First-principles data

When a Ga atom (bonded to 5 O; 2.91 Å from the defect) at interstitial H (charge +1; as a hydroxyl; nearest metals Ga at 2.5 Å, Ga at 2.5 Å, Ga at 2.7 Å, Ga at 2.9 Å and Ga at 3.1 Å) in amorphous Ga₂O₃ is calculated with r2SCAN (remark: not checked against measurements; a learned potential made the glass; without the cell's charged background, about 0.2 eV higher per unit of positive charge; with the core hole its sign may differ), the initial-state Ga 1s binding-energy shift (relative to its element's mean in the defect-free film) is 0.39 eV and the initial-state Ga 1s binding-energy shift (relative to the same atom without the defect) is 0.35 eV. When a Ga atom (bonded to 5 O; to 4 O without the defect; 2.49 Å from the defect) at interstitial H (charge -1; as a hydroxyl; nearest metals Ga at 2.5 Å, Ga at 2.5 Å, Ga at 2.6 Å, Ga at 3.0 Å and Ga at 3.1 Å) in a-GaZnO (Ga:Zn = 2:1) is calculated with r2SCAN (remark: not checked against measurements; a learned potential made the glass; metals trap two of the electrons; includes a lasting rearrangement of the glass; without the cell's charged background, about 0.2 eV higher per unit of positive charge; with the core hole its sign may differ), the initial-state Ga 1s binding-energy shift (relative to its element's mean in the defect-free film) is -0.24 eV and the initial-state Ga 1s binding-energy shift (relative to the same atom without the defect) is -0.39 eV.